DFT results

5-layer stack of WS2 in AbA BcB CbC BcB AbA stacking, registry given bottom first, anions in caps
functional: rev-vdW-DF2 with spin-orbit coupling
remark: not checked against measurements
ΔV (electrostatic potential averaged over atomic sites, layer 2 − layer 1, counted from the bottom): -51.9 mV
ΔV (electrostatic potential averaged over atomic sites, layer 3 − layer 2, counted from the bottom): -0.9 mV
ΔV (electrostatic potential averaged over atomic sites, layer 4 − layer 3, counted from the bottom): 0.9 mV
ΔV (electrostatic potential averaged over atomic sites, layer 5 − layer 4, counted from the bottom): 51.9 mV

5-layer stack of BN in Ab Ca Ab Bc Cb stacking, registry given bottom first, anions in caps
functional: optB86b-vdW
remark: not checked against measurements
ΔV (electrostatic potential averaged over atomic sites, layer 2 − layer 1, counted from the bottom): -112.5 mV
ΔV (electrostatic potential averaged over atomic sites, layer 3 − layer 2, counted from the bottom): 141.5 mV
ΔV (electrostatic potential averaged over atomic sites, layer 4 − layer 3, counted from the bottom): 143.0 mV
ΔV (electrostatic potential averaged over atomic sites, layer 5 − layer 4, counted from the bottom): -19.2 mV